DFT results

compound, system, method, length of the new Ge-F bond in the product [Å], length of the new Ge-H bond in the product [Å]
hydrogen-terminated germanium (110) with one Ge-H bond per top-layer atom, "etch step (*Ge)(*GeH)2Ge(CH3) + HF(g) → (*Ge)(*GeH)GeF(CH3) + *GeH2 (HF breaking the Ge-Ge chain bond), 1.36 nm² surface cell", r²SCAN+rVV10, 1.80, 1.53